crystal, symmetry, case, method, remark, result
NaLiGe2Ta2O10, C2, pressurized to 8 GPa, PBEsol, -, computed band gap 3.5 eV
MgCdZnO3, P3m1, "ε_biax = +2% in the (11-20) plane, all other strains zero", r2SCAN, -, "hole effective mass (harmonic mean over directions) 1.127 m0; E_strain 9.677 meV atom⁻¹; average in-plane normal stress (+ tensile, − compressive) 7.100 GPa"
IrCo, P63/mmc, "ε_biax = +3.6% in the (0001) plane, all other strains zero", PET-OMat-S (machine-learned potential), not the ground state, "E_strain 55.72 meV atom⁻¹; average in-plane normal stress (+ tensile, − compressive) 17.82 GPa"
BaSrHf2O6, P4/mmm, -, PBE0@PBE, -, computed band gap 6.2 eV
YSc4N5, Immm, -3% (001) biaxial strain, PBE, -, "E_strain 31.83 meV atom⁻¹; average in-plane normal stress (+ tensile, − compressive) -14.29 GPa"
Pb2CGe, P3m1, -, MACE-MPA-0 (machine-learned potential), -, wavenumber of the lowest-lying optical phonon at the Brillouin zone centre (negative if imaginary) 15.15 cm-1
Mg2TiSiO6, R3, -0.8% (10-10) biaxial strain, PET-MAD-S 1.6 (machine-learned potential), -, "E_strain 1.299 meV atom⁻¹; average in-plane normal stress (+ tensile, − compressive) -2.876 GPa"
WV3Si2Ge2, Pm, -, vdW-DF-cx, -, electronic DOS in a window of about ±0.2 eV centered on the Fermi energy 0.648 states/eV per atom
aluminum antimonide, -, 2D slab, PBEsol, without LO-TO splitting, ω_max(Γ) 340 cm-1
iron diboride, Pnma, "ε_biax = +2% in the (010) plane, all other strains zero", PET-OMat-S+D3(BJ) (machine-learned potential), without LO-TO splitting, ω_max(Γ) 935 cm-1
Cr2AlNbS6, R3, -, LAK, -, net magnetization 0.4 Bohr magnetons per atom
PtCuAl4, Cmmm, pressurized to 6 GPa, r2SCAN, -, electronic DOS in a window of about ±0.2 eV centered on the Fermi energy 0.306 states/eV per atom